DFT-r2SCAN run on Mg2CuAs2O8 (P-1) finished: density = 4.169 g/cm^3, average nearest-neighbor distance = 1.748 Å, a = 5.060 Å, b lattice parameter = 5.334 Å, unit-cell edge length c = 6.620 Å, mean Mg-site bond distance (CN = 5) = 2.040 Å
r2SCAN+D3(BJ) run on Bi2Sr3Se6 (R-3m), ε_[1-100] = -0.5%, uniaxial finished: theoretical lowest direct bandgap = 1.011 eV